| Crystal | Space group | System | Method | Average volume per atom [A^3/atom] |
|---|---|---|---|---|
| monoclinic ordered Ge0.25Si0.75 | P2/m | under biaxial strain of -1.6% in the (100) plane | SevenNet-0 (machine-learned potential) | 20.7 |